CaNaSb (P-62m, #189); the relaxation of a second structure type (r²SCAN); change in DFT band gap on transformation to the ZrBeSi-type structure -0.92 eV; relative volume change on going to the ZrBeSi-type phase -2.1 %